Calculated properties

Calculations on GdSiBO$_5$ (P2$_1$/c) with r2SCAN (remark: the magnetic order is undecided) yield a largest atomic moment of 6.87 μB, a magnetisation of 0.00 T and a lead of parallel spins over the best other order of -1 meV per magnetic atom.
With r2SCAN, we obtain for Co4Cr2O9 (P-3c1) a largest atomic moment of 2.28 μB, a magnetisation of 0.00 T and a lead of parallel spins over the best other order of -25 meV per magnetic atom.
With r²SCAN+U, we obtain for Y$_2$Mo$_2$O$_7$ (I4$_1$/a) a largest atomic moment of 1.15 μB, a magnetisation of 0.34 T and a lead of parallel spins over the best other order of 10 meV per magnetic atom.
Calculations on double perovskite Pr$_2$CoTiO$_6$ with r²SCAN+U (remark: 4f moments left out) yield a largest atomic moment of 2.60 μB, a magnetisation of 0.00 T and a lead of parallel spins over the best other order of -4 meV per magnetic atom.
With r2SCAN, we obtain for MnFeRh$_2$ (P4/mmm) a largest atomic moment of 3.94 μB, a magnetisation of 1.93 T, a size of the spin polarisation at Fermi level of 42 % and a lead of parallel spins over the best other order of 80 meV per magnetic atom.
With r2SCAN, we obtain for SnMoO$_4$ (Cmmm) (remark: the magnetic order is undecided) a largest atomic moment of 1.16 μB, a magnetisation of 0.33 T and a lead of parallel spins over the best other order of 5 meV per magnetic atom.
With r²SCAN+U, we obtain for LaNpO$_4$ (P4/mmm) (remark: the magnetic order is undecided) a largest atomic moment of 1.96 μB, a magnetisation of 0.28 T and a lead of parallel spins over the best other order of 0.0 meV per magnetic atom.
Calculations on Sc$_2$CoIr (Fm-3m) with r2SCAN yield a largest atomic moment of 1.34 μB, a magnetisation of 0.00 T, a size of the spin polarisation at Fermi level of 0.00 % and a lead of parallel spins over the best other order of -29 meV per magnetic atom.
Calculations on τ-Ta$_2$Co$_{21}$B$_6$ with r2SCAN yield a largest atomic moment of 2.11 μB, a magnetisation of 1.01 T, a size of the spin polarisation at Fermi level of 40 % and a lead of parallel spins over the best other order of 18 meV per magnetic atom.
Calculations on MnV$_5$O$_{12}$ (C2) with r²SCANh yield a largest atomic moment of 2.67 μB, a magnetisation of 0.54 T and a lead of parallel spins over the best other order of 7 meV per magnetic atom.
With r²SCAN+U, we obtain for Bi$_3$FeMo$_2$O$_{12}$ (C2/c) a largest atomic moment of 3.85 μB, a magnetisation of 0.00 T and a lead of parallel spins over the best other order of -4 meV per magnetic atom.
Calculations on YMnCo$_4$ (P6$_3$mc) with r2SCAN yield a largest atomic moment of 3.95 μB, a magnetisation of 1.43 T, a size of the spin polarisation at Fermi level of 70 % and a lead of parallel spins over the best other order of 112 meV per magnetic atom.
With revTPSS, we obtain for Fe$_3$Cu (Fm-3m) a largest atomic moment of 2.64 μB, a magnetisation of 1.95 T, a size of the spin polarisation at Fermi level of 45 % and a lead of parallel spins over the best other order of 75 meV per magnetic atom.
With r²SCANh, we obtain for Mn$_2$PdF$_6$ (Cm) a largest atomic moment of 4.23 μB, a magnetisation of 0.00 T and a lead of parallel spins over the best other order of -37 meV per magnetic atom.
Calculations on InV7O18 (P1) with r²SCAN+U (remark: the magnetic order is undecided) yield a largest atomic moment of 1.42 μB, a magnetisation of 0.04 T and a lead of parallel spins over the best other order of 0.0 meV per magnetic atom.
Calculations on NaFePtO$_4$ (P2$_1$/c) with r²SCAN+U yield a largest atomic moment of 3.96 μB, a magnetisation of 0.00 T and a lead of parallel spins over the best other order of -57 meV per magnetic atom.